Q: What does r2SCAN give for monoclinic Na2YScSe3S (space group No. 6) (remark: doubtful)?
A: The mean electron mass is 0.66 electron masses.

Task: estimate the PBEsol result for Sc8CuRuRh2 (space group I4/mmm).
Answer: energy of formation -0.44 eV per atom

Q: What does MACE-MPA-0 (machine-learned potential) give for trigonal CsKNaAs (space group No. 164) (on the lattice of CsKNaP) (remark: without LO-TO splitting)?
A: The top optical phonon is 187 cm⁻¹.

Task: estimate the PBEsol result for TaN (space group I41md) (+1.6% biaxial strain in the (001) plane).
Answer: energy relative to the unstrained cell 13.73 meV/atom and mean in-plane stress, positive in tension 13.08 GPa